Within r2SCAN, Hg4SSe2Te [P-4m2] (on the lattice of Cd4SSe2Te) (remark: without LO-TO splitting) is found to have a top zone-centre optical mode of 226 cm-1.
Within r2SCAN, SrAsH [P21/m] (+0.8% biaxial strain in the (010) plane) (remark: without LO-TO splitting) is found to have a top zone-centre optical mode of 1999 cm-1.
TiRaO3 [Pm-3m] (on the lattice of RaHfO3) was studied in r2SCAN (remark: without LO-TO splitting), where its top zone-centre optical mode equals 412 cm-1.
Within r2SCAN, Ga3AlSr4O10 [Fmm2] (remark: without LO-TO splitting) is found to have a top zone-centre optical mode of 745 cm-1.
TiZr3O8 [P-43m] (+0.8% biaxial strain in the (001) plane) was studied in PBEsol (remark: without LO-TO splitting), where its top zone-centre optical mode equals 719 cm-1.
Mg2SrTeO6 [R-3] (at 2.5 GPa) was studied in r²SCAN+D4 (remark: without LO-TO splitting), where its top zone-centre optical mode equals 771 cm-1.
Within PBEsol, Ti5TaSb2 [P-4m2] (remark: without LO-TO splitting) is found to have a top zone-centre optical mode of 294 cm-1.
Within PBEsol, TiSi3C4 [P-4m2] (at 16 GPa) (remark: without LO-TO splitting) is found to have a top zone-centre optical mode of 918 cm-1.
Within r²SCAN+rVV10, InGeCrF6 [P3] (+0.75% uniaxial strain along [11-20]) (remark: without LO-TO splitting) is found to have a top zone-centre optical mode of 574 cm-1.
Within r2SCAN, PdTa8 [I4/mmm] (at 3 GPa) (remark: without LO-TO splitting) is found to have a top zone-centre optical mode of 181 cm-1.
Mn8SeTe7 [P3m1] was studied in HSE06 (remark: not the ground state; without LO-TO splitting), where its top zone-centre optical mode equals 229 cm-1.
Na2LiPO4 [I-42m] was studied in MACE-MPA-0 (machine-learned potential) (remark: without LO-TO splitting), where its top zone-centre optical mode equals 944 cm-1.
Within PBEsol, CsYS2 [R-3m] (remark: without LO-TO splitting) is found to have a top zone-centre optical mode of 268 cm-1.
AlRh2Mg [Fm-3m] was studied in PBEsol (remark: without LO-TO splitting), where its top zone-centre optical mode equals 347 cm-1.
AlCoCaSi2 [I-4m2] was studied in MACE-MPA-0 (machine-learned potential) (remark: without LO-TO splitting), where its top zone-centre optical mode equals 398 cm-1.
LiCuSe [P-6m2] was studied in SevenNet-l3i5 (machine-learned potential) (remark: without LO-TO splitting), where its top zone-centre optical mode equals 239 cm-1.